First-principles data

[TASK] interstitial O near the interface of Al2O3 on cation-terminated In0.5Ga0.5As(001), 0.7 Å into the In0.5Ga0.5As from interface 2, the lower cation-terminated (001) face of In0.5Ga0.5As against Al2O3, bonded to 1 As + 1 In at charge +2, bonded to 1 Al + 1 Ga + 1 In at charge -2 (remark: one site in one model; one charge is only metastable; the same calculation in HSE06 missed its lab check): transition level above valence band of In0.5Ga0.5As (+2/+1) = -0.66 eV, transition level above valence band of In0.5Ga0.5As (+1/0) = -0.46 eV